| crystal | symmetry | case | functional | remark | result | expt. |
|---|---|---|---|---|---|---|
| Fe2CoNi4 | Imm2 | - | r2SCAN meta-GGA | - | D(E) averaged from about 0.2 eV below to about 0.2 eV above EF 0.782 states/eV per atom; spin polarization near the Fermi level -64.53 %; maximum spin magnetic moment on a single atom 3.029 μ_B | - |
| hexagonal S6 Ti1 W2 | P-6m2, No. 187 | - | optB88-vdW | - | D(E) averaged from about 0.2 eV below to about 0.2 eV above EF 0.179 states/eV per atom | - |
| rhombohedral MnTe2 (manganese ditelluride) | R-3m, No. 166 | - | r2SCAN+rVV10 | - | D(E) averaged from about 0.2 eV below to about 0.2 eV above EF 0.423 states/eV per atom; spin polarization near the Fermi level 64.30 %; maximum spin magnetic moment on a single atom 3.663 μ_B | MnTe2 (pyrite, Pa-3): ordered moment = 5 μB (for Mn) |
| Mg2Y3Sn | P-3m1 | -1.2% biaxial strain in the (0001) plane | DFT (PBEsol) | - | D(E) averaged from about 0.2 eV below to about 0.2 eV above EF 0.742 states/eV per atom; energy difference ΔE with respect to the unstrained lattice 3.334 meV/atom; average in-plane stress (tensile positive) -1.759 GPa | - |
| cubic Ba2 Mo1 Nb1 O6 | Fm-3m, No. 225 | pressurized to 5 GPa | DFT-LDA | not the ground state | D(E) averaged from about 0.2 eV below to about 0.2 eV above EF 0.351 states/eV per atom; maximum spin magnetic moment on a single atom 0.000 μ_B | - |
| cubic Ag1 Ti1 | Pm-3m, No. 221 | same cell size and shape as TiCo | r2SCAN+SOC | - | D(E) averaged from about 0.2 eV below to about 0.2 eV above EF 1.511 states/eV per atom | - |
| monoclinic Mo2 Nb1 Te6 | C2/m, No. 12 | - | MS-PBEl | - | D(E) averaged from about 0.2 eV below to about 0.2 eV above EF 0.307 states/eV per atom | - |
| cubic In1 Pd3 | Pm-3m, No. 221 | - | HSE06 hybrid DFT | - | D(E) averaged from about 0.2 eV below to about 0.2 eV above EF 0.417 states/eV per atom; ⟨vF⟩ 6.499 10⁵ m/s | - |